Calculated properties

baddeleyite-type (P21/c) HfO$_2$ with 3.12% of O sites left empty and no charge compensation of the vacancies (supercell of Hf$_{32}$O$_{62}$, σ$_{ij}$ = 0 for all components) was studied in r²SCAN+rVV10, where its mean Born effective charge of Hf equals 5.06 e and its mean Born effective charge of O equals -2.61 e. monoclinic P21/c HfO$_2$ (epitaxially strained to the (101) plane of the polar phase at -2% biaxial strain, in its own lowest-energy orientation) was studied in r²SCAN+rVV10 (remark: the monoclinic phase is strongly distorted), where its mean Born effective charge of Hf equals 5.23 e and its mean Born effective charge of O equals -2.61 e. baddeleyite-type (P21/c) HfO$_2$ with 3.12% of O sites left empty and no charge compensation of the vacancies (clamping: polar-phase (001) plane at -2% biaxial strain, orientation: lowest in energy for this phase, cell: Hf$_{32}$O$_{62}$) was studied in r²SCAN+rVV10, where its mean Born effective charge of Hf equals 5.06 e and its mean Born effective charge of O equals -2.61 e. Within r²SCAN+rVV10, polar orthorhombic (Pca21) Hf0.5Zr0.5O2 ((001) film at -1% biaxial strain, one quasi-random Hf16Zr16O64 cell) is found to have a mean Born effective charge of Hf of 5.25 e, a mean Born effective charge of Zr of 5.34 e and a mean Born effective charge of O of -2.65 e. baddeleyite-type (P21/c) Hf$_{0.5}$Zr$_{0.5}$O$_2$ with 3.12% of O sites left empty and no charge compensation of the vacancies (lattice-matched to the polar phase's (001) plane under 0% biaxial strain, own minimum-energy orientation, cation disorder from a single Hf$_{16}$Zr$_{16}$O$_{62}$ SQS) was studied in r²SCAN+rVV10, where its mean Born effective charge of Hf equals 5.28 e, its mean Born effective charge of Zr equals 5.00 e and its mean Born effective charge of O equals -2.65 e.